Calculations on ZnHf(BO3)2 (space group R-3) with r²SCANh yield a formation energy per atom of -2.78 eV atom⁻¹.
Calculations on intermetallic Fe4Ni5Al10 (space group I4/m) with DFT (PBEsol) yield a formation energy per atom of -0.53 eV atom⁻¹.